Task: estimate the HSE06-D3(BJ)//r2SCAN+rVV10 result for the etch step (*O)SiF3 + HF(g) + NH3(g) → *OH + NH3(g) + SiF4(g) (HF breaking the last Si-O back bond, with NH3 as the proton's relay) on α-cristobalite SiO2(101) surface with 4.9 single silanols/nm² (1.63 nm² cell) (remark: r2SCAN+rVV10 missed its lab check on barriers; a barrierless path may exist; a higher saddle may lie on the way; a lower path may exist; the saddle covers only a later part of the step).
Answer: transition state energy E_TS referenced to the free reactants -1.00 eV

Task: estimate the harmonic transition-state theory on RPBE//rev-vdW-DF2 result for H transfer from adsorbed H2O2 to adsorbed acac, giving Hacac* + OOH*, on Ni(111) (Hacac: acetylacetone (enol), acac: acetylacetonate) (remark: only an estimate, as no saddle converged; a reactant or product has no intact minimum).
Answer: lg(k_f/s⁻¹) at 200 °C, site-normalised, unit coverages 5.3, lg(k_f/s⁻¹) at 300 °C, site-normalised, unit coverages 6.4 and lg(k_f/s⁻¹) at 400 °C, site-normalised, unit coverages 7.1

Q: What does PBEsol on r2SCAN geometries give for dissolved Mg in Nb2N (P-31m) (rich limits set by the pure elements or spontaneous vacancies, ignoring other compounds) (remark: the same calculation in r2SCAN missed its lab check)?
A: The equilibrium activation energy for diffusion by the Nb vacancy mechanism, relative to its most stable site (Nb-rich limit) is 6.43 eV and the N-rich equilibrium activation enthalpy of diffusion via V_Nb, with its most stable site as the zero of energy is 4.82 eV.

Q: What does HSE06 on r2SCAN geometries give for an O atom (bonded to 2 In and 1 Ga; 2.96 Å from the defect) at an O vacancy (charge 0; the missing O was bonded to 2 In and 1 Zn; nearest metals In at 2.0 Å, Zn at 2.3 Å, In at 2.6 Å, Zn at 2.6 Å and In at 3.0 Å) in amorphous In-Ga-Zn-O (In:Ga:Zn = 2:1:3) (remark: such values missed their lab check; a learned potential made the glass; it may ionize in a larger cell; the sign means little, as η is near 1)?
A: The oxygen-17 quadrupolar coupling C_Q is 5.27 MHz.

Task: estimate the rev-vdW-DF2//r2SCAN+rVV10 result for the reaction Cu* + Cl* + Hdmae(g) → Cu vacancy + Cu(dmae)(g) + HCl(g) (dmae = 2-dimethylaminoethoxide) at a top Cu atom (originally bonded to 3 Cl) on CuCl(110) (1.60 nm² cell) (remark: r2SCAN+rVV10 missed its lab check on which materials etch; the whole slab distorted, so it may not be the real surface).
Answer: overall reaction energy per atom removed 3.34 eV

Task: estimate the r2SCAN-D4//ωB97X-D3(BJ) result for the reactant complex of the gas-phase silylation WH2Cp2 + Si2Cl6 → WH(SiCl3)Cp2 + SiHCl3 (singlet) (remark: not checked against measurements).
Answer: relative enthalpy ΔH at 298 K (isolated reactants taken as zero) -13.6 kJ/mol

Task: estimate the r²SCAN result for an added Y atom (bonded to 6 O at 2.16 to 2.33 Å and 1 Mo at 3.56 Å; 3.0 Å into the monoclinic HfO2(010) from the electrode's outer plane) at Y on Hf's site (3.0 Å into the monoclinic HfO2(010) from the electrode's outer plane) in a stack of monoclinic HfO2(010) film with Mo(110) top and bottom electrodes and 5.6 × 10¹⁴ cm⁻² of extra oxygen (remark: one small model of the interface; atoms move off their sites).
Answer: Bader charge on Y in the ground state 2.19 e and number of screening electrons drawn onto the core-hole atom in states within roughly 1 eV of the Fermi energy 0.29

Task: estimate the HSE06 ΔSCF result for a Si atom (bonded to 4 Si at 2.35 to 2.56 Å; 3.5 Å from the defect's centre; 7.6 Å into the Si from the interface) at a Si vacancy (charge 0; 7.7 Å into the Si from the interface) in a stack of SiO2 on Si(001) under 1.5% biaxial compression (remark: atoms' shifts narrowly missed their lab check; one small model of the interface; the frozen core made Si's shifts 12% too large in test molecules).
Answer: Si 2p chemical shift relative to the same atom in the absence of the defect 0.20 eV

Q: What does HSE06-D3(BJ)//r2SCAN+rVV10 give for the reaction N2H4(g) → NH2* + NH2* (dissociative adsorption; NH2 goes to the Al atom and NH2 to the N atom) at two bonded surface atoms (bare Al and bare N) on clean AlN (10-10) (1.23 nm² cell) (remark: not checked against measurements)?
A: The binding energy before reaction (negative if bound) is -2.68 eV and the reaction energy at the most stable site found, from separated reactants to product is -3.17 eV.

Task: estimate the HISS result for an oxygen vacancy defect in rutile titanium dioxide (P42/mnm) (net spin 1 μB at charge +1 and 2 μB at charge 0) (remark: depends on the cell's size; from an extrapolated curve; such values missed their lab check).
Answer: ΔE_rel at q = 0, initial geometry q = +1 1.07 eV and Huang–Rhys S of the final charge state 0 after a vertical transition at the geometry of charge state +1 16

Task: estimate the PBEsol (partly with r2SCAN force constants) + T-matrix result for a vacancy on O's site in monoclinic ZrO2 (P21/c) (fourfold O site, charge +2) (remark: not checked against measurements; the defect's scattering is probably a little low; a charged defect's resonance can depend on the cell's size; the host's anharmonic force constants fit less well than usual; a lower structure may have been missed; this charge state may not be the stable one).
Answer: ν_res, lowest resonant scattering frequency of phonons, sharp or broad, from phase shifts 5.8 THz

Task: estimate the HISS result for a tungsten–silicon defect pair (W_{Hf}–Si_{Hf}) in monoclinic hafnia (net spin 1 μB at charge +1 and 2 μB at charge 0, in a metastable form at charge 0) (remark: such values missed their lab check).
Answer: ΔE_rel at q = +1, initial geometry q = 0 1.05 eV, Huang–Rhys S of the final charge state +1 after a vertical transition at the geometry of charge state 0 19, 1D effective phonon energy ħΩ, charge +1, +1/0 CCD 48 meV, ΔE_rel at q = 0, initial geometry q = +1 1.09 eV, Huang–Rhys S of the final charge state 0 after a vertical transition at the geometry of charge state +1 21 and 1D effective phonon energy ħΩ, charge 0, +1/0 CCD 46 meV

Q: What does r2SCAN+rVV10//rev-vdW-DF2 give for the splitting of SiH3SiH* into SiH3* and SiH* on the scandium/silicon-terminated (010) face of ScSi (c the shortest axis, b the longest) (remark: the same calculation in rev-vdW-DF2 missed its lab check; the saddle has no imaginary mode on a rigid slab)?
A: The transition-state energy relative to the adsorbed reactant is 0.32 eV.

Task: estimate the r2SCAN ΔSCF on r2SCAN+rVV10 geometries result for a C atom (in C6H18N3Ti; bonded to 3 H and N; one of 6 alike) of reacted Ti(NMe2)4 (split into C6H18FN3Ti (with F from the slab, with no bond to the surface) and C2H6N (on Si)) on silicon (100) surface in the 2×1 reconstruction with one fluorine atom bonded to each dimer atom (coverage 0.85 per nm²) (remark: its lab check passed, but had no case like this; other products may be lower).
Answer: C 1s BE (vs. E_vac of the adsorbate-free surface, one-point calibration to experiment) 291.45 eV

Q: What does r²SCAN give for cation-codoped polar orthorhombic Hf0.5Zr0.5O2 containing Y (6.25% of cation sites) and W (3.12% of cation sites) (stress-free, one quasi-random Zr15Hf14Y2WO64 cell) (remark: not checked against measurements)?
A: The unit-cell edge length a is 5.279 Å, the lattice parameter b is 5.067 Å and the c is 5.093 Å.

Q: What does r2SCAN+rVV10 give for the ligand transfer F* + Zn(CH3)2 → CH3* + ZnF(CH3), which hands CH3 to a top Al atom (originally bonded to 5 F) on α-AlF3(01-12) at its fivefold site (1.92 nm² cell) (remark: not checked against measurements)?
A: The initial-state adsorption energy E_ads (negative values indicate binding) is -1.16 eV, the net reaction energy including product desorption, relative to the separated reactants is 1.71 eV, the energy of the adsorbed product state with respect to the separated reactants is -0.34 eV and the product desorption energy is 2.05 eV.

Q: What does RPBE on r2SCAN geometries give for vacancy-assisted niobium migration in tungsten (Pm-3n) (on W's site, paired with a vacancy of W) (remark: not checked against measurements)?
A: The migration barrier E_m (∥ [100]) is 3.05 eV, the upper bound on the 3D migration barrier is 3.23 eV, the highest transition-state energy among the impurity hops, referenced to the ground-state impurity–vacancy complex is 0.90 eV and the impurity–vacancy binding energy (positive if attractive) is 0.15 eV.

Task: estimate the r2SCAN+rVV10 result for initially bare Ge(100), with buckled dimers (p(2×2)), after adsorbing 3.1 F per nm² (1.28 nm² cell) (remark: this method missed its lab check on level shifts).
Answer: valence band maximum of the slab's upper half relative to vacuum -6.12 eV and CBM of the slab's upper half vs. vacuum -5.38 eV

Task: estimate the r2SCAN + Kubo-Greenwood on PBEsol geometries result for random substitution of nickel by rhenium in nickel monoaluminide (Pm-3m) (2.8 per 100 lattice sites, or 6% of the Ni sites, atoms at rest, averaged over directions).
Answer: electrical resistivity in the T → 0 limit 24.1 micro-ohm cm and concentration-normalised residual resistivity of the defects 8.5 μΩ cm per % of sites

Task: estimate the ωB97M-V//r2SCAN+rVV10 result for the reaction GaCl3* + DME(g) → GaCl3(DME)* (DME = 1,2-dimethoxyethane) at a top Ga atom (originally bonded to 3 O) on bare (010) surface of β-Ga2O3 (1.37 nm² cell) (remark: not checked against measurements; a state may be metastable; the surface is metastable, as it has a lower form).
Answer: reaction energy for uptake of the ligand -1.22 eV

Task: estimate the r2SCAN ΔSCF on r2SCAN+rVV10 geometries result for an N atom (in C2H6N; bonded to 2 C, and to Ta of the surface) of reacted Sn(NMe2)4 (split into C6H18N3Sn (on Ta) and C2H6N (on Ta)) on clean, distorted cubic TaN(100) surface (coverage 0.65 per nm²) (remark: not checked against measurements; the thin slab distorts; the surface is metastable, as it has a lower form; the slab is probably too thin, so it may be 0.4 eV off; other products may be lower).
Answer: work-function-corrected N 1s binding energy shift (adsorbate-free surface Φ added) from N bonded to 2 C and Sn in tetrakis(dimethylamido)tin(IV) vapour -1.83 eV, ΔE_B(N 1s), initial-state part (vs. N bound to 2 C and Sn in gas-phase Sn(NMe2)4, adsorbate-free surface WF added) 0.30 eV and final-state (screening) part of the N 1s shift (relative to N bonded to 2 C and Sn in gaseous Sn(NMe2)4, after adding the adsorbate-free surface's work function) -2.13 eV

Q: What does LDA give for Y-doped polar orthorhombic Hf0.25Zr0.75O2 (Pca2₁) with Y on 6.25% of cation sites and charge-compensating vacancies on 1.56% of O sites (stress-free, one quasi-random Zr23Hf7Y2O63 cell, single domain, axis 1 the long one and 3 along the polarization as counted from fluorite) (remark: not checked against measurements)?
A: The d33 is -3.3 pm/V, the d31 is 0.3 pm/V, the d32 is -3.0 pm/V, the d15 is -1.1 pm/V, the d24 is 8.9 pm/V and the d33,f with in-plane substrate clamping, along c is -4.24 pm/V.

Task: estimate the RPBE//r2SCAN+rVV10 result for the reaction NH2* + MeOH → OMe* + NH3 (surface group's replacement) on amorphous Si2N2O with 1.7 NH2, 3.4 OH and 3.4 NH per nm² (1.18 nm² cell) (remark: not checked against measurements; its edge-sharing tetrahedra may be unusually reactive; one patch of a glass that a learned potential made).
Answer: transition state energy E_TS referenced to the non-interacting reactants 1.15 eV and reverse activation energy (largest rise from a minimum to a saddle point) 1.31 eV

Task: estimate the result of a collision-limit estimate on PBE0-D3(BJ) for the gas-phase reaction Lu(OMe)3 → Lu(OMe)2 + OMe (remark: not checked against measurements).
Answer: upper-limit estimate of log10(k_∞ / s⁻¹) at T = 200 °C -27.6, upper-limit estimate of log10(k_∞ / s⁻¹) at T = 300 °C -19.5 and upper-limit estimate of log10(k_∞ / s⁻¹) at T = 400 °C -13.8